Computed values

With PBEsol, we obtain for NbMn [Cmmm, No. 65] a V/N of 14.0 Å³/atom.